Simulation summary

| Formula | Method | Remark | Result |
|---|---|---|---|
| TaRu(110) (P4/mmm)/AgGaS$_2$(110) (I$\bar{4}$2d) stack | r2SCAN+rVV10 with HSE06 band edges | this method failed a lab check: a barrier's change between two metals on one substrate | electron barrier 0.389 eV; hole barrier 1.88 eV |
| Pbcn W2C(101) on P-3m1 BaMg2Sb2(10-11) | r2SCAN+rVV10 with HSE06 band edges | this method failed a lab check: a barrier's change between two metals on one substrate | electron barrier 0.0733 eV; hole barrier 1.09 eV |
| P63/mmc Mg(10-11) on P-4m2 AlInAs2(100) [zincblende (110)] | r2SCAN+rVV10 with HSE06 band edges | this method failed a lab check: a barrier's change between two metals on one substrate | electron barrier 0.570 eV; hole barrier 0.828 eV |
| Au(100) (Fm$\bar{3}$m)/SrHfO$_3$(010) (Pnma) stack | r2SCAN+rVV10 with HSE06 band edges | this method failed a lab check: a barrier's change between two metals on one substrate | electron barrier 2.85 eV; hole barrier 2.90 eV |
| W(110)–1L-HfS$_2$ interface | r2SCAN+rVV10 with HSE06 band edges | the sheet didn't stay whole; this method failed a lab check: a barrier's change between two contacts, against spectra | electron barrier 0.487 eV; hole barrier 1.57 eV |
| Au(111)–1L-SnSe interface | r2SCAN+rVV10 with HSE06 band edges | this method failed a lab check: a barrier's change between two contacts, against spectra | electron barrier 1.06 eV; hole barrier 0.482 eV |
| SrHg(111) (Pm$\bar{3}$m)/Hf$_2$N$_2$S(0001) (P$\bar{3}$m1) stack | r2SCAN+rVV10 with HSE06 band edges | this method failed a lab check: a barrier's change between two metals on one substrate | electron barrier -0.116 eV; hole barrier 1.87 eV |
| NiAl(110) (Pm$\bar{3}$m)/GeTe(11$\bar{2}$0) (R3m) stack | r2SCAN+rVV10 with HSE06 band edges | this method failed a lab check: a barrier's change between two metals on one substrate | electron barrier 0.556 eV |
| YSi$_2$(001) (I4$_1$/amd)/Al$_2$O$_3$(100) (C2/m) stack | r2SCAN+rVV10 with HSE06 band edges | this method failed a lab check: a barrier's change between two metals on one substrate | electron barrier 2.80 eV; hole barrier 3.84 eV |
| Fm-3m NiSi2(110) on Fm-3m GeTe(100) | r2SCAN+rVV10 with HSE06 band edges | this method failed a lab check: a barrier's change between two metals on one substrate | electron barrier 0.490 eV; hole barrier -0.209 eV |
| P63/mmc Hf(0001) on F-43m SiGe(110) | r2SCAN+rVV10 with HSE06 band edges | this method failed a lab check: a barrier's change between two metals on one substrate | electron barrier 0.613 eV; hole barrier 0.395 eV |
| Ti$_5$Ge$_3$ contact on Si(110) | r2SCAN with HSE06 band edges | - | electron barrier 0.314 eV; hole barrier 0.805 eV |